compound & space group & functional & result \\
\hline
monoclinic O$_2$Zr & - & r2SCAN & Debye mean of the sound speeds 4.39 km/s; highest sound speed in any direction 8.39 km/s; lowest sound speed in any direction 3.15 km/s; acoustic impedance of a polycrystal 42.4 MRayl; least lattice thermal conductivity at 300 K by Cahill's model 1.30 W/(m K) \\
Cr$_3$O$_8$Re & P$\bar{3}$m1 & HSE06 & computed least direct gap 1.04 eV; density 6.43 g/cm³; energy above competing phases 161 meV/atom \\
Sc3BeC2H2F & P63mc & HSE06 & computed least direct gap 1.70 eV \\
CoIr$_2$NiO$_6$ & Pmn2$_1$ & r²SCAN+U & formation energy -1.1 eV/atom \\
CMnNb$_3$ & Cmcm & PBEsol & volume 14 Å³/atom \\
GdZrO4 & P21/c & r2SCAN & formation energy -3.3 eV/atom \\
YCoGe2 & Cmcm & r2SCAN & density 6.95 g/cm³; energy above competing phases 7 meV/atom; cohesive energy 4.76 eV/atom; states at Fermi level 0.43 per eV per atom \\
CuSiW & P2/c & r2SCAN & formation energy -0.1 eV/atom \\